Simulation summary

Within one-shot HSE06 on r2SCAN+rVV10 orbitals and geometries, a freestanding (100)-oriented Hf0.5Zr0.5O2 thin film 3 cation layers thick, cut from the ferroelectric orthorhombic Pca2_1 phase (polar axis c, Hf and Zr in alternate planes, bare) (remark: not checked against measurements) is found to have an energy of the crystal that it was cut from relative to the bulk monoclinic (P21/c) phase of 66.1 meV per cation. Within LDA on r2SCAN+rVV10 geometries, a free-standing (111) film of 5 cation layers cut from rhombohedral (R3) HfO2 (indexed on a 5.1 × 5.1 × 5.1 Å cell, with 1 HF taken up on each face per 44 Å² cell, faces named by its polarization as cut) (remark: not checked against measurements) is found to have an energy of the crystal that it was cut from relative to the bulk monoclinic (P21/c) phase of 182.9 meV per cation.